First-principles data

Compound; Case; Theory; Remark; E_seg relative to a substitutional site in bulk Mo (negative if bound) [eV]
Mg at a Σ = 13 (510)[001] symmetric tilt GB in body-centred cubic Mo; one Mo atom replaced by solute per 0.76 nm² of GB, 3.5 Å from the boundary plane; DFT-r2SCAN; this method missed its lab check; 0.06